{"compound": "Pt4Zn3Al", "space_group": "I4/mmm", "method": "SevenNet-l3i5 (machine-learned potential)", "bulk modulus K [GPa]": 182}
{"compound": "Cd6ZnS2Se5", "space_group": "R3m", "method": "PET-OMAD-S (machine-learned potential)", "bulk modulus K [GPa]": 54}
{"compound": "PtAgCu", "space_group": "P3m1", "method": "SevenNet-l3i5 (machine-learned potential)", "bulk modulus K [GPa]": 172}
{"compound": "MgNiSi", "space_group": "P4/nmm", "method": "PET-OMAD-S (machine-learned potential)", "bulk modulus K [GPa]": 89}